First-principles data

Compound; System; Functional; Remark; Result
fluorinated α-Al2O3(0001), with 15.3 F per nm²; reaction Al(SCH3)* + F* + CH3SH(g) → Al(SCH3)2* + HF(g) at a top Al atom (originally bonded to 3 O and 3 F), 1.37 nm² cell; r2SCAN+rVV10; "not checked against measurements; a state may be metastable"; reaction energy ΔE for taking up the ligand 2.01 eV
clean GaN(0001)-(2×2) surface with Ga adatoms; "reaction B(C2H5)3(g) → B(C2H5)2* + C2H5* (dissociative adsorption; B(C2H5)2 goes to the Ga adatom and C2H5 to the Ga rest atom) at an adatom and the nearest rest atom (bare Ga and bare Ga), 1.05 nm² supercell"; r2SCAN+rVV10; -; "ΔE_ZPE of the intrinsic activation barrier (adsorbed state → TS) -0.06 eV; ZPE correction to the transition state energy, referenced to the separated reactants -0.11 eV; change in the pre-reaction adsorption energy on including ZPE -0.04 eV; zero-point correction to ΔE_rxn, from the separated reactants to the product -0.06 eV"